Nb at the (11-21)[1-100] symmetric tilt grain boundary in hcp Ru (most stable site, one solute atom per 0.84 nm²) was studied in DFT-r2SCAN, where its shortest Nb-Ru distance from the solute equals 2.58 Å, its net Bader charge of the Nb solute equals 1.31 e and its volume of the Voronoi polyhedron around the Nb solute equals 14.3 Å^3.